DFT results

Calculations on an O atom (bonded to 1 In, 1 Ga and 1 Zn; 2.97 Å from the defect) at interstitial H (charge +1; as a hydroxyl; nearest metals Ga at 2.5 Å, Zn at 2.6 Å, Zn at 2.6 Å, Ga at 2.7 Å and In at 2.7 Å) in amorphous InGaZnO_x (In/Ga/Zn molar ratio 1/1/2) with HSE06 on r2SCAN geometries (remark: such values missed their lab check; a learned potential made the glass) yield a quadrupole coupling C_Q of ¹⁷O of 5.21 MHz.

With r²SCAN, we obtain for an O atom (bonded to 1 In, 1 Ga and 1 Zn; 3.89 Å from the defect) at an O vacancy holding two H (charge 0; as two H on metals; the missing O was bonded to 1 In and 3 Zn; nearest metals Zn at 1.9 Å, In at 2.0 Å, Zn at 2.1 Å, Zn at 2.9 Å and Zn at 3.1 Å) in amorphous InGaZnO4 of low density (4.75 g/cm³) (remark: such values missed their lab check; a learned potential made the glass) a quadrupole coupling C_Q of ¹⁷O of 4.10 MHz and a field-gradient asymmetry η of 0.30.

With LAK on r2SCAN geometries, we obtain for an O atom (bonded to 2 In and 1 Ga; 2.81 Å from the defect) at an O vacancy (charge +2; the missing O was bonded to 3 In and 1 Zn; nearest metals In at 2.2 Å, In at 2.2 Å, In at 2.4 Å, Zn at 2.9 Å and In at 3.6 Å) in amorphous InGaZnO_x (In/Ga/Zn molar ratio 2/1/1) (remark: such values missed their lab check; a learned potential made the glass; includes a lasting rearrangement of the glass) a quadrupole coupling C_Q of ¹⁷O of 3.91 MHz.

With r²SCAN, we obtain for an O atom (bonded to 1 In, 1 Ga and 2 Zn at 1.92 to 2.22 Å) in amorphous InGaZnO_x (In/Ga/Zn molar ratio 3/1/2) (defect-free, quenched sample 6) (remark: such values missed their lab check; a learned potential made the glass) a quadrupole coupling C_Q of ¹⁷O of 3.10 MHz and a field-gradient asymmetry η of 0.62.

Calculations on an O atom (bonded to 3 In; 2.57 Å from the defect) at interstitial H (charge -1; as a hydroxyl; nearest metals In at 2.6 Å, In at 2.8 Å, In at 2.8 Å, In at 2.9 Å and Ga at 3.0 Å) in amorphous In-Ga oxide (In:Ga = 3:1) with HSE06 on r2SCAN geometries (remark: such values missed their lab check; a learned potential made the glass; the structure isn't a minimum in HSE06; it may ionize in a larger cell; metals trap two of the electrons, and in HSE06 such forms are almost never as stable as charge +1; includes a lasting rearrangement of the glass) yield a quadrupole coupling C_Q of ¹⁷O of 5.52 MHz.

With r²SCAN, we obtain for an O atom (bonded to 2 In and 1 Ga; to 3 In and 1 Ga without the defect; 3.87 Å from the defect) at interstitial H (charge -1; as a hydroxyl; nearest metals In at 2.4 Å, Zn at 2.6 Å, In at 2.8 Å, In at 2.8 Å and In at 3.1 Å) in amorphous InGaZnO_x (In/Ga/Zn molar ratio 4/1/1) (remark: such values missed their lab check; a learned potential made the glass; metals trap two of the electrons, and in HSE06 such forms are almost never as stable as charge +1; includes a lasting rearrangement of the glass) a quadrupole coupling C_Q of ¹⁷O of 5.18 MHz and a field-gradient asymmetry η of 0.63.